Computed values

Formula, System, Functional, r(Si–O) for the bond being formed [Å], Si–O Mayer bond order (forming bond)
transition state of the gas-phase reaction CH3C(O)OH + SiH(NH2)3 → H2 + Si(NH2)3(OC(O)(CH3)), singlet path; second reactant: a molecular model of a hydride on nitride; surface modeled: silicon nitride, ωB97X-D3(BJ), 1.94, 0.56